Compound	System	Method	Remark	Binding energy (positive if bound) relative to 3 separate atoms of interstitial H 8.5 Å into the Si (Fermi level at the VBM of Si) [eV]
Si vacancy decorated with 3 H atoms near the interface of Si₃N₄ on Si(001)	3.8 Å into the Si from interface 1	HSE06	one site in one model; includes a wider rearrangement of the stack; not checked against measurements	4.31